Compound & System & Method & Mean NN distance [angstrom] & Vertical distance between the film's topmost and bottommost nuclei [angstrom] & min. internuclear distance [angstrom] \\
\hline
Heusler TiCo2Sn & (110) surface plane, thickness t = 4.3 Å & DFT (PBE) & 2.370 & 2.718 & 2.282 \\